Relaxed structures from a DFT study of Cl at the coincidence interface of Cu(111) with N-terminated wurtzite AlN(000-1)

They can include metastable forms and reference structures, such as a clean host or a free molecule. Learned potentials proposed many of the starting structures, and made any amorphous part.

A periodic cell (Al36Cu88N36), relaxed in r2SCAN with the first 31 atoms held:
160
Lattice="8.849 2.1896 0 -6.3207 6.5687 0 0 0 24.7168" pbc="T T T"
N 1.268 1.197 20.802
N 4.221 1.946 20.802
N 7.165 2.668 20.793
N -0.849 3.388 20.788
N 2.096 4.128 20.802
N 5.052 4.867 20.788
N -2.939 5.585 20.788
N -0.002 6.317 20.793
N 2.95 7.044 20.793
Al 0.83 2.898 21.421
Al 3.788 3.657 21.421
Al -4.21 4.382 21.43
Al 6.73 4.368 21.43
Al -1.256 5.09 21.43
Al 1.677 5.837 21.444
Al -3.354 7.285 21.421
Al -0.411 8.023 21.444
Al 2.526 8.738 21.444
Cu -1.247 3.169 23.728
Cu 5.062 5.321 23.728
Cu -2.551 5.35 23.728
Cu -0.003 0.985 23.821
Cu 6.315 3.136 23.768
Cu 0.018 5.347 23.768
Cu 2.548 5.335 23.821
Cu -5.069 5.356 23.768
Cu -1.281 7.52 23.821
Cu 1.264 7.533 23.75
Cu 2.514 0.971 23.884
Cu 3.793 3.137 23.884
Cu 1.278 3.162 23.884
Cu -3.802 4.607 1.123
Cu -1.267 4.621 1.123
Cu 6.327 4.609 1.122
Cu -0.01 2.427 1.175
Cu 2.527 2.422 1.217
Cu 5.069 2.414 1.189
Cu 7.582 2.415 1.166
Cu 1.263 4.628 1.189
Cu 3.799 4.616 1.175
Cu -5.074 6.793 1.188
Cu -2.531 6.792 1.175
Cu 0.005 6.804 1.167
Cu 2.521 6.806 1.167
Cu -1.277 1.69 3.221
Cu 1.251 1.689 3.24
Cu 3.792 1.685 3.24
Cu 6.318 1.686 3.237
Cu -2.534 3.88 3.192
Cu -0.014 3.882 3.221
Cu 2.524 3.886 3.24
Cu 5.056 3.885 3.222
Cu -3.796 6.062 3.221
Cu -1.266 6.064 3.222
Cu 1.259 6.073 3.237
Cu 3.789 6.075 3.222
Cu 2.518 8.258 3.237
Cu -0.013 0.965 5.297
Cu 2.513 0.959 5.29
Cu 3.79 3.148 5.29
Cu -1.276 3.156 5.287
Cu 1.257 3.16 5.29
Cu 6.312 3.151 5.295
Cu -5.066 5.343 5.295
Cu -2.539 5.337 5.287
Cu -0.006 5.343 5.296
Cu 2.525 5.345 5.297
Cu 5.054 5.343 5.286
Cu -1.272 7.527 5.297
Cu 1.256 7.532 5.301
Cu 0.007 2.43 7.34
Cu 2.518 2.417 7.348
Cu 3.784 4.585 7.34
Cu -2.559 6.805 7.342
Cu 5.056 2.416 7.365
Cu 7.586 2.414 7.359
Cu -3.812 4.594 7.354
Cu -1.281 4.621 7.354
Cu 1.249 4.617 7.366
Cu 6.326 4.605 7.353
Cu -5.074 6.788 7.365
Cu -0.015 6.809 7.36
Cu 2.509 6.787 7.36
Cu -1.206 1.679 9.391
Cu 1.278 1.654 9.429
Cu 3.799 1.723 9.43
Cu -2.537 3.876 9.437
Cu -0.05 3.9 9.427
Cu 2.48 3.872 9.43
Cu 5.091 3.899 9.426
Cu -3.804 6.017 9.427
Cu 3.744 6.01 9.392
Cu -1.303 6.127 9.393
Cu 6.352 1.733 9.456
Cu 1.192 6.077 9.457
Cu 2.538 8.195 9.456
Cu 0.014 0.837 11.435
Cu 2.644 0.843 11.418
Cu 1.097 3.098 11.418
Cu 3.826 3.314 11.418
Cu -3.965 4.442 11.401
Cu 6.542 4.546 11.401
Cu -1.33 4.834 11.401
Cu 2.407 5.38 11.435
Cu -1.179 7.606 11.436
Cu 1.255 7.526 11.557
N 8.81 2.197 13.233
N 1.716 5.851 13.231
N -0.422 7.977 13.231
N 0.844 2.917 13.323
N 3.794 3.631 13.322
N -4.207 4.381 13.3
N 6.723 4.37 13.301
N -1.261 5.083 13.3
N -3.383 7.288 13.322
Al 7.123 2.668 13.835
Al 0.012 6.281 13.836
Al 2.968 7.075 13.835
Al 1.252 1.209 13.873
Al 4.214 1.926 13.873
Al -0.85 3.382 13.858
Al 2.111 4.133 13.873
Al 5.045 4.865 13.859
Al -2.94 5.588 13.858
N 1.256 1.203 15.781
N 4.217 1.932 15.781
N 7.15 2.659 15.755
N -0.846 3.388 15.779
N 2.106 4.133 15.781
N 5.048 4.86 15.779
N -2.945 5.588 15.778
N 0.009 6.309 15.755
N 2.947 7.058 15.755
Al 0.839 2.911 16.372
Al 3.793 3.639 16.372
Al 6.734 4.365 16.362
Al -1.26 5.095 16.362
Al 1.692 5.837 16.369
Al 4.633 6.566 16.362
Al -3.374 7.286 16.372
Al -0.421 8.007 16.37
Al 2.515 8.751 16.369
N 0.843 2.908 18.286
N 3.79 3.639 18.286
N 6.737 4.365 18.277
N -1.26 5.098 18.276
N 1.688 5.832 18.28
N 4.633 6.564 18.276
N -3.371 7.29 18.286
N -0.421 8.014 18.28
N 2.523 8.75 18.28
Al 1.262 1.204 18.883
Al 4.216 1.937 18.883
Al 7.159 2.666 18.881
Al -0.847 3.392 18.872
Al 2.104 4.128 18.883
Al 5.054 4.861 18.872
Al -2.945 5.585 18.872
Al 0.001 6.313 18.881
Al 2.95 7.049 18.881

A periodic cell (Al36ClCu88N36), relaxed in r2SCAN with the first 31 atoms held:
161
Lattice="8.849 2.1896 0 -6.3207 6.5687 0 0 0 24.7168" pbc="T T T"
N 1.268 1.197 20.802
N 4.221 1.946 20.802
N 7.165 2.668 20.793
N -0.849 3.388 20.788
N 2.096 4.128 20.802
N 5.052 4.867 20.788
N -2.939 5.585 20.788
N -0.002 6.317 20.793
N 2.95 7.044 20.793
Al 0.83 2.898 21.421
Al 3.788 3.657 21.421
Al -4.21 4.382 21.43
Al 6.73 4.368 21.43
Al -1.256 5.09 21.43
Al 1.677 5.837 21.444
Al -3.354 7.285 21.421
Al -0.411 8.023 21.444
Al 2.526 8.738 21.444
Cu -1.247 3.169 23.728
Cu 5.062 5.321 23.728
Cu -2.551 5.35 23.728
Cu -0.003 0.985 23.821
Cu 6.315 3.136 23.768
Cu 0.018 5.347 23.768
Cu 2.548 5.335 23.821
Cu -5.069 5.356 23.768
Cu -1.281 7.52 23.821
Cu 1.264 7.533 23.75
Cu 2.514 0.971 23.884
Cu 3.793 3.137 23.884
Cu 1.278 3.162 23.884
Cu 7.583 2.414 1.148
Cu -3.8 4.604 1.115
Cu -1.269 4.618 1.115
Cu 6.327 4.609 1.115
Cu 0.004 6.802 1.148
Cu 2.522 6.803 1.149
Cu -0.009 2.424 1.163
Cu 2.527 2.421 1.2
Cu 5.069 2.415 1.175
Cu 1.261 4.625 1.175
Cu 3.798 4.615 1.163
Cu -5.07 6.791 1.174
Cu -2.529 6.791 1.163
Cu -1.275 1.688 3.197
Cu 1.259 1.684 3.216
Cu 3.793 1.691 3.216
Cu 6.32 1.69 3.201
Cu -2.533 3.878 3.188
Cu -0.014 3.871 3.199
Cu 2.519 3.881 3.217
Cu 5.051 3.89 3.201
Cu -3.785 6.064 3.199
Cu -1.264 6.063 3.198
Cu 1.257 6.07 3.202
Cu 3.791 6.073 3.2
Cu 2.524 8.254 3.201
Cu -0.004 0.958 5.248
Cu 6.304 3.156 5.248
Cu -5.048 5.343 5.248
Cu -0.008 5.322 5.247
Cu 2.521 5.335 5.247
Cu -1.271 7.529 5.247
Cu 1.259 7.527 5.236
Cu 2.532 0.959 5.267
Cu -1.275 3.141 5.276
Cu 1.255 3.137 5.266
Cu 3.78 3.155 5.265
Cu -2.527 5.337 5.276
Cu 5.048 5.343 5.276
Cu 0.004 2.405 7.331
Cu 2.52 2.414 7.345
Cu 5.021 2.43 7.298
Cu 7.577 2.43 7.259
Cu -3.798 4.604 7.341
Cu -1.271 4.601 7.342
Cu 1.257 4.571 7.299
Cu 3.77 4.598 7.331
Cu 6.312 4.603 7.342
Cu -5.037 6.809 7.298
Cu -2.534 6.807 7.33
Cu -0.023 6.782 7.259
Cu 2.536 6.784 7.259
Cu 6.261 1.734 9.217
Cu 1.239 5.99 9.218
Cu 2.593 8.27 9.218
Cu -1.21 1.721 9.393
Cu 1.283 1.674 9.449
Cu 3.78 1.708 9.448
Cu -2.534 3.872 9.448
Cu -0.015 3.912 9.426
Cu 2.503 3.854 9.449
Cu 5.089 3.86 9.425
Cu -3.829 6.034 9.426
Cu 3.79 5.99 9.393
Cu -1.335 6.094 9.392
Cl 1.257 7.523 10.905
Cu -3.928 4.506 11.43
Cu 6.471 4.546 11.431
Cu -1.293 4.771 11.43
Cu 5.29 2.107 11.453
Cu 0.133 2.631 11.467
Cu 3.906 4.382 11.466
Cu 1.411 4.968 11.453
Cu -5.452 6.747 11.451
Cu -2.788 6.809 11.465
Cu 2.524 2.418 11.588
N 2.969 0.737 13.315
N 5.866 1.493 13.279
N 0.848 2.879 13.316
N 3.764 3.644 13.316
N 6.744 4.375 13.327
N -1.274 5.095 13.327
N 1.66 5.776 13.279
N 4.639 6.549 13.327
N -6.268 6.56 13.279
Al 7.194 2.654 13.808
Al -0.01 6.346 13.807
Al 2.924 7.019 13.807
Al 1.271 1.183 13.925
Al 4.225 1.951 13.926
Al -0.841 3.397 13.903
Al 2.084 4.125 13.926
Al 5.057 4.849 13.903
Al -2.955 5.583 13.902
N 1.274 1.203 15.818
N 4.208 1.945 15.818
N 7.174 2.664 15.756
N -0.839 3.394 15.802
N 2.099 4.115 15.818
N 5.053 4.85 15.802
N -2.953 5.588 15.802
N -0.007 6.324 15.756
N 2.942 7.033 15.756
Al 0.839 2.901 16.408
Al 3.787 3.643 16.408
Al 6.745 4.356 16.373
Al -1.257 5.107 16.373
Al 1.673 5.834 16.364
Al 4.622 6.559 16.373
Al -3.365 7.288 16.409
Al -0.411 8.023 16.364
Al 2.527 8.733 16.364
N 0.841 2.904 18.308
N 3.789 3.642 18.308
N 6.739 4.365 18.284
N -1.26 5.099 18.284
N 1.682 5.83 18.282
N 4.632 6.562 18.284
N -3.367 7.289 18.308
N -0.419 8.019 18.282
N 2.527 8.745 18.282
Al 1.262 1.198 18.891
Al 4.221 1.938 18.89
Al 7.165 2.664 18.881
Al -0.849 3.393 18.879
Al 2.1 4.131 18.89
Al 5.057 4.862 18.878
Al -2.945 5.581 18.879
Al 0 6.317 18.881
Al 2.947 7.044 18.881

A periodic cell (Al36Cu88N36), relaxed in r2SCAN with the first 31 atoms held:
160
Lattice="8.849 2.1896 0 -6.3207 6.5687 0 0 0 24.7168" pbc="T T T"
N 1.268 1.197 20.802
N 4.221 1.946 20.802
N 7.165 2.668 20.793
N -0.849 3.388 20.788
N 2.096 4.128 20.802
N 5.052 4.867 20.788
N -2.939 5.585 20.788
N -0.002 6.317 20.793
N 2.95 7.044 20.793
Al 0.83 2.898 21.421
Al 3.788 3.657 21.421
Al -4.21 4.382 21.43
Al 6.73 4.368 21.43
Al -1.256 5.09 21.43
Al 1.677 5.837 21.444
Al -3.354 7.285 21.421
Al -0.411 8.023 21.444
Al 2.526 8.738 21.444
Cu -1.247 3.169 23.728
Cu 5.062 5.321 23.728
Cu -2.551 5.35 23.728
Cu -0.003 0.985 23.821
Cu 6.315 3.136 23.768
Cu 0.018 5.347 23.768
Cu 2.548 5.335 23.821
Cu -5.069 5.356 23.768
Cu -1.281 7.52 23.821
Cu 1.264 7.533 23.75
Cu 2.514 0.971 23.884
Cu 3.793 3.137 23.884
Cu 1.278 3.162 23.884
Cu -3.8 4.606 1.124
Cu -1.267 4.618 1.124
Cu 6.327 4.608 1.123
Cu -0.009 2.426 1.172
Cu 2.527 2.421 1.214
Cu 5.07 2.414 1.184
Cu 7.583 2.414 1.16
Cu 1.262 4.626 1.185
Cu 3.799 4.615 1.173
Cu -5.071 6.792 1.184
Cu -2.529 6.792 1.172
Cu 0.005 6.803 1.161
Cu 2.521 6.804 1.161
Cu -1.276 1.687 3.214
Cu 1.256 1.683 3.234
Cu 3.795 1.688 3.233
Cu 6.32 1.688 3.224
Cu -2.532 3.878 3.198
Cu -0.011 3.873 3.219
Cu 2.521 3.885 3.234
Cu 5.052 3.886 3.219
Cu -3.788 6.065 3.218
Cu -1.262 6.062 3.215
Cu 1.259 6.07 3.225
Cu 3.791 6.076 3.215
Cu 2.523 8.256 3.224
Cu -0.007 0.965 5.283
Cu 2.529 0.963 5.29
Cu -1.274 3.146 5.292
Cu 1.259 3.142 5.29
Cu 3.781 3.153 5.29
Cu 6.304 3.154 5.279
Cu -5.052 5.346 5.279
Cu -2.529 5.337 5.292
Cu -0.004 5.327 5.278
Cu 2.529 5.338 5.28
Cu 5.051 5.343 5.291
Cu -1.273 7.525 5.28
Cu 1.259 7.529 5.272
Cu 5.032 2.416 7.331
Cu 7.58 2.43 7.303
Cu 1.264 4.588 7.331
Cu -5.054 6.808 7.331
Cu -0.024 6.787 7.302
Cu 2.534 6.783 7.302
Cu 0.005 2.424 7.366
Cu 2.52 2.415 7.383
Cu -3.804 4.593 7.362
Cu -1.278 4.612 7.362
Cu 3.787 4.588 7.367
Cu 6.325 4.604 7.362
Cu -2.551 6.799 7.365
Cu 6.358 1.69 9.296
Cu 1.228 6.095 9.295
Cu 2.508 8.209 9.297
Cu 5.117 3.838 9.435
Cu -0.009 3.947 9.434
Cu -3.862 6.022 9.436
Cu 3.735 5.997 9.449
Cu -1.302 6.14 9.447
Cu 1.286 1.648 9.473
Cu -1.187 1.669 9.45
Cu 3.804 1.724 9.472
Cu -2.534 3.872 9.457
Cu 2.478 3.867 9.473
Cu 5.389 2.023 11.42
Cu -3.934 4.511 11.434
Cu 6.471 4.537 11.435
Cu -1.284 4.775 11.434
Cu 1.439 5.097 11.42
Cu -5.575 6.706 11.419
Cu 0.134 2.646 11.457
Cu 3.918 4.376 11.457
Cu -2.799 6.803 11.455
Cu 2.525 2.418 11.601
N 5.881 1.485 13.234
N 1.661 5.793 13.234
N -6.281 6.553 13.235
N 2.968 0.739 13.296
N 0.851 2.88 13.296
N 3.764 3.644 13.298
N 6.744 4.376 13.331
N -1.274 5.095 13.33
N 4.641 6.55 13.331
Al 7.192 2.653 13.782
Al -0.007 6.345 13.782
Al 2.924 7.022 13.782
Al 1.267 1.179 13.898
Al 4.232 1.95 13.898
Al -0.841 3.396 13.897
Al 2.082 4.133 13.898
Al 5.056 4.851 13.897
Al -2.954 5.585 13.897
N 7.174 2.661 15.737
N -0.004 6.326 15.737
N 2.94 7.036 15.737
N 1.271 1.201 15.794
N 4.213 1.944 15.795
N -0.837 3.394 15.796
N 2.098 4.12 15.795
N 5.052 4.85 15.796
N -2.953 5.59 15.796
Al 0.842 2.901 16.394
Al 3.786 3.642 16.394
Al 6.746 4.354 16.363
Al -1.255 5.108 16.363
Al 1.674 5.837 16.356
Al 4.621 6.561 16.363
Al -3.365 7.29 16.394
Al -0.409 8.022 16.356
Al 2.525 8.733 16.356
N 0.843 2.904 18.298
N 3.788 3.641 18.298
N 6.74 4.364 18.277
N -1.259 5.1 18.277
N 1.683 5.831 18.275
N 4.631 6.563 18.277
N -3.367 7.291 18.298
N -0.419 8.019 18.274
N 2.527 8.745 18.275
Al 1.262 1.199 18.887
Al 4.221 1.939 18.887
Al 7.165 2.664 18.878
Al -0.848 3.393 18.873
Al 2.101 4.131 18.887
Al 5.056 4.861 18.873
Al -2.945 5.582 18.873
Al 0.001 6.317 18.878
Al 2.947 7.045 18.878

A periodic cell (Al36Cu88N36), relaxed in r2SCAN with the first 31 atoms held:
160
Lattice="8.849 2.1896 0 -6.3207 6.5687 0 0 0 24.7168" pbc="T T T"
N 1.268 1.197 20.802
N 4.221 1.946 20.802
N 7.165 2.668 20.793
N -0.849 3.388 20.788
N 2.096 4.128 20.802
N 5.052 4.867 20.788
N -2.939 5.585 20.788
N -0.002 6.317 20.793
N 2.95 7.044 20.793
Al 0.83 2.898 21.421
Al 3.788 3.657 21.421
Al -4.21 4.382 21.43
Al 6.73 4.368 21.43
Al -1.256 5.09 21.43
Al 1.677 5.837 21.444
Al -3.354 7.285 21.421
Al -0.411 8.023 21.444
Al 2.526 8.738 21.444
Cu -1.247 3.169 23.728
Cu 5.062 5.321 23.728
Cu -2.551 5.35 23.728
Cu -0.003 0.985 23.821
Cu 6.315 3.136 23.768
Cu 0.018 5.347 23.768
Cu 2.548 5.335 23.821
Cu -5.069 5.356 23.768
Cu -1.281 7.52 23.821
Cu 1.264 7.533 23.75
Cu 2.514 0.971 23.884
Cu 3.793 3.137 23.884
Cu 1.278 3.162 23.884
Cu -3.8 4.604 1.124
Cu -1.268 4.618 1.124
Cu 6.327 4.608 1.124
Cu -0.009 2.425 1.173
Cu 2.527 2.42 1.213
Cu 5.069 2.414 1.184
Cu 7.582 2.414 1.163
Cu 1.262 4.626 1.185
Cu 3.798 4.614 1.173
Cu -5.071 6.79 1.184
Cu -2.53 6.791 1.173
Cu 0.005 6.801 1.163
Cu 2.522 6.803 1.163
Cu -1.276 1.688 3.217
Cu 1.256 1.682 3.234
Cu 3.794 1.686 3.234
Cu 6.319 1.685 3.226
Cu -2.533 3.876 3.203
Cu -0.014 3.873 3.218
Cu 2.52 3.882 3.235
Cu 5.053 3.885 3.218
Cu -3.789 6.061 3.217
Cu -1.266 6.059 3.218
Cu 1.26 6.068 3.228
Cu 3.792 6.071 3.218
Cu 2.522 8.255 3.227
Cu -0.008 0.964 5.285
Cu 2.525 0.957 5.287
Cu -1.273 3.149 5.3
Cu 1.255 3.144 5.287
Cu 3.784 3.151 5.287
Cu 6.309 3.152 5.278
Cu -5.056 5.338 5.278
Cu -2.536 5.333 5.3
Cu -0.008 5.33 5.277
Cu 2.529 5.334 5.283
Cu 5.054 5.337 5.3
Cu -1.276 7.522 5.283
Cu 1.258 7.527 5.277
Cu 5.05 2.415 7.327
Cu 7.587 2.426 7.314
Cu 1.251 4.599 7.329
Cu -5.063 6.786 7.328
Cu -0.029 6.791 7.314
Cu 2.528 6.771 7.313
Cu 0.009 2.423 7.37
Cu 2.519 2.411 7.352
Cu -3.815 4.579 7.371
Cu -1.283 4.622 7.371
Cu 3.785 4.578 7.371
Cu 6.338 4.598 7.371
Cu -2.557 6.798 7.368
Cu 6.369 1.702 9.329
Cu 1.206 6.094 9.328
Cu 2.512 8.183 9.329
Cu 1.312 1.614 9.432
Cu 3.813 1.758 9.427
Cu -0.032 3.939 9.436
Cu 2.438 3.851 9.435
Cu 5.125 3.853 9.436
Cu -3.851 6.002 9.436
Cu -1.154 1.673 9.475
Cu -2.536 3.87 9.452
Cu 3.723 5.959 9.474
Cu -1.328 6.16 9.469
Cu 5.343 2.059 11.418
Cu 0.475 2.716 11.433
Cu 3.816 4.064 11.435
Cu -3.93 4.488 11.437
Cu 6.489 4.554 11.438
Cu -1.306 4.78 11.437
Cu 1.431 5.042 11.421
Cu -5.542 6.724 11.418
Cu -3.041 7.061 11.431
Cu 1.245 7.518 11.456
N 5.915 1.469 13.213
N 1.66 5.832 13.215
N 2.538 8.726 13.22
N 0.829 2.9 13.319
N 3.792 3.656 13.319
N -4.203 4.367 13.334
N 6.737 4.378 13.334
N -1.271 5.088 13.333
N -3.355 7.28 13.32
Al 7.181 2.678 13.822
Al -0.021 6.323 13.822
Al 2.951 7.023 13.822
Al 1.274 1.199 13.86
Al 4.215 1.947 13.859
Al -0.847 3.393 13.898
Al 2.096 4.121 13.86
Al 5.058 4.86 13.899
Al -2.946 5.582 13.898
N 7.172 2.662 15.75
N -0.002 6.325 15.749
N 2.941 7.039 15.75
N 1.265 1.199 15.774
N 4.219 1.941 15.773
N -0.842 3.394 15.804
N 2.1 4.128 15.773
N 5.055 4.856 15.805
N -2.949 5.587 15.804
Al 0.844 2.904 16.375
Al 3.787 3.641 16.375
Al 6.743 4.361 16.373
Al -1.258 5.104 16.372
Al 1.678 5.832 16.363
Al 4.627 6.562 16.372
Al -3.367 7.292 16.375
Al -0.415 8.022 16.364
Al 2.528 8.74 16.363
N 0.845 2.905 18.288
N 3.787 3.64 18.288
N 6.74 4.364 18.284
N -1.258 5.1 18.283
N 1.684 5.83 18.277
N 4.631 6.564 18.283
N -3.368 7.293 18.288
N -0.42 8.019 18.277
N 2.528 8.747 18.277
Al 1.265 1.202 18.884
Al 4.218 1.94 18.884
Al 7.164 2.665 18.881
Al -0.845 3.393 18.872
Al 2.102 4.128 18.884
Al 5.054 4.86 18.872
Al -2.946 5.586 18.872
Al 0.001 6.317 18.881
Al 2.948 7.046 18.881

A slab (Al36ClCu88N36, net moment 5.9 μB), relaxed in r2SCAN with the first 31 atoms held:
161
Lattice="8.849 2.1896 0 -6.3207 6.5687 0 0 0 35.87" pbc="T T F"
N 1.267 1.196 14.029
N 4.219 1.945 14.029
N 7.164 2.667 14.021
N -0.851 3.387 14.015
N 2.095 4.127 14.029
N 5.051 4.865 14.015
N -2.94 5.584 14.015
N -0.003 6.316 14.021
N 2.949 7.043 14.021
Al 0.829 2.896 14.648
Al 3.787 3.656 14.648
Al -3.355 7.284 14.648
Al -4.211 4.38 14.658
Al 6.729 4.367 14.658
Al -1.257 5.089 14.658
Al 1.676 5.836 14.672
Al -0.412 8.021 14.672
Al 2.525 8.737 14.672
Cu -0.004 0.984 17.049
Cu 6.314 3.134 16.995
Cu -1.249 3.168 16.955
Cu -2.552 5.348 16.955
Cu 0.017 5.346 16.995
Cu 2.546 5.334 17.049
Cu 5.061 5.319 16.955
Cu -5.071 5.355 16.995
Cu -1.282 7.519 17.049
Cu 1.263 7.531 16.978
Cu 2.513 0.97 17.111
Cu 3.792 3.136 17.111
Cu 1.276 3.161 17.111
N 0.842 2.909 6.502
N 4.634 6.559 6.502
N -0.423 8.018 6.501
N 3.791 3.639 6.729
N 6.741 4.369 6.729
N -1.265 5.098 6.729
N 1.685 5.828 6.728
N -3.372 7.288 6.729
N 2.527 8.748 6.728
Al 1.244 1.284 7.069
Al 4.29 1.914 7.068
Al 7.104 2.61 7.066
Al -0.767 3.373 7.067
Al 2.048 4.07 7.069
Al 5.036 4.933 7.067
Al -3.008 5.53 7.067
Al -0.02 6.393 7.066
Al 3.025 7.023 7.066
N 1.265 1.201 9.017
N 4.208 1.938 9.017
N 7.166 2.669 9.015
N -0.848 3.396 9.016
N 2.109 4.129 9.017
N 5.055 4.851 9.016
N -2.947 5.59 9.016
N 0.001 6.31 9.015
N 2.943 7.047 9.015
Al 0.842 2.908 9.585
Al 3.79 3.639 9.596
Al 6.74 4.368 9.592
Al -1.264 5.098 9.592
Al 1.685 5.829 9.594
Al 4.634 6.56 9.58
Al -3.372 7.289 9.596
Al -0.422 8.018 9.583
Al 2.527 8.748 9.595
N 0.842 2.907 11.512
N 3.789 3.64 11.519
N 6.738 4.367 11.512
N -1.262 5.097 11.512
N 1.685 5.829 11.515
N 4.634 6.562 11.505
N -3.37 7.289 11.519
N -0.423 8.017 11.508
N 2.526 8.749 11.515
Al 1.263 1.203 12.104
Al 4.216 1.938 12.104
Al 7.161 2.665 12.1
Al -0.847 3.392 12.094
Al 2.102 4.127 12.104
Al 5.054 4.86 12.094
Al -2.947 5.584 12.094
Al 0 6.315 12.099
Al 2.949 7.046 12.1
Cu -0.009 2.425 19.119
Cu 5.069 2.409 19.132
Cu 7.582 2.411 19.112
Cu -3.804 4.604 19.063
Cu -1.267 4.618 19.063
Cu 1.264 4.626 19.133
Cu 3.799 4.612 19.12
Cu 6.326 4.604 19.063
Cu -5.075 6.793 19.133
Cu -2.534 6.79 19.12
Cu 0.005 6.802 19.109
Cu 2.52 6.804 19.11
Cu 2.527 2.42 19.163
Cu -2.535 3.874 21.125
Cu -1.276 1.682 21.159
Cu 1.252 1.684 21.189
Cu 3.793 1.681 21.187
Cu 6.319 1.679 21.184
Cu -0.011 3.877 21.163
Cu 2.524 3.883 21.187
Cu 5.056 3.876 21.165
Cu -3.799 6.057 21.164
Cu -1.264 6.058 21.159
Cu 1.259 6.07 21.183
Cu 3.787 6.072 21.165
Cu 2.518 8.251 21.185
Cu -0.014 0.951 23.241
Cu 2.516 0.951 23.238
Cu -1.276 3.142 23.211
Cu 3.786 3.143 23.238
Cu 6.315 3.139 23.235
Cu 1.257 3.154 23.242
Cu -5.067 5.334 23.25
Cu -2.536 5.328 23.212
Cu -0.005 5.331 23.238
Cu 2.519 5.341 23.246
Cu 5.05 5.337 23.213
Cu -1.269 7.514 23.238
Cu 1.258 7.521 23.259
Cu -0.009 2.411 25.273
Cu 2.512 2.41 25.302
Cu 5.053 2.403 25.293
Cu 7.581 2.394 25.321
Cu -3.794 4.599 25.288
Cu -1.277 4.583 25.276
Cu 1.249 4.618 25.333
Cu 3.786 4.605 25.276
Cu 6.31 4.597 25.272
Cu -5.077 6.784 25.317
Cu -2.543 6.784 25.276
Cu -0.001 6.784 25.313
Cu 2.506 6.789 25.341
Cu -1.292 1.66 27.314
Cu 3.794 1.666 27.323
Cu 2.546 3.901 27.326
Cu 5.053 3.869 27.337
Cu -1.266 6.017 27.288
Cu 3.802 6.084 27.321
Cu 1.227 1.684 27.353
Cu 6.297 1.68 27.401
Cu -2.532 3.83 27.364
Cu -0.015 3.838 27.356
Cu -3.79 6.063 27.354
Cu 1.218 6.05 27.531
Cu 2.543 8.235 27.479
Cu 2.462 0.967 29.329
Cu 3.837 3.093 29.319
Cu 1.328 3.287 29.329
Cu -3.798 4.603 29.313
Cu -1.248 4.638 29.305
Cu 2.765 5.39 29.34
Cu -1.399 7.266 29.295
Cu -0.046 1.216 29.377
Cu 6.287 4.543 29.375
Cu 1.178 7.566 29.436
Cl 7.2 2.843 30.909
